{"formula": "Al4C2Ge", "sg": "R3m", "xc": "PBE", "average DOS within approximately ±0.2 eV of the Fermi level [states/eV per atom]": 0.274}